DFT results

compound  space group  case  functional  distance between H and its nearest neighbor C in the +1 charge state [Å]  off-center displacement of H (charge state +1) [Å]  distance between H and its nearest neighbor C in the 0 charge state [Å]  off-center displacement of H (charge state 0) [Å]  distance between H and its nearest neighbor C in the -1 charge state [Å]  off-center displacement of H (charge state -1) [Å]
carbon (C)  Fd-3m  hydrogen at a substitutional site (HC)  HSE06  1.06  0.63  1.07  0.59  1.08  0.59